We ran HSE12s on Ta2Nb3Ru5 in P2/m and found that its near-Fermi-level density of states (DOS, window half-width ≈ 0.4 eV) is 0.426 states/eV per atom.
We ran DFT (PBEsol) on rhombohedral MgY4Zn2Al in R-3m, no. 166 and found that its near-Fermi-level density of states (DOS, window half-width ≈ 0.4 eV) is 0.867 states/eV per atom.